DFT results

r2SCAN gives InGaY2N4 (indium gallium yttrium nitride) (P-42m, No. 111) a calculated lowest direct band-gap energy E_dir of 0.841 eV.